Simulation summary

Task: estimate the r²SCAN result for PtAu2Sn3 (R-3c) (remark: metallic, and in good metals electrons carry most of the heat).
Answer: K/G 3.45, longitudinal wave speed c_L 3.46 km/s, transverse elastic wave velocity v_t 1.58 km/s, Debye velocity 1.78 km/s, Debye temperature 190 K and minimum lattice thermal conductivity κ_min 0.47 W/mK

Task: estimate the r²SCAN result for Sr2ZnGeSi2 (P63/mmc) (remark: metallic, and in good metals electrons carry most of the heat).
Answer: K/G 1.77, longitudinal wave speed c_L 4.71 km/s, transverse elastic wave velocity v_t 2.67 km/s, Debye velocity 2.97 km/s, Debye temperature 307 K and minimum lattice thermal conductivity κ_min 0.68 W/mK